First-principles data

CuAuCs₂O₂ (C2/m, #12) by SevenNet-0 (machine-learned potential) => lowest optical phonon frequency at Γ (imaginary shown as negative) 36.00 cm⁻¹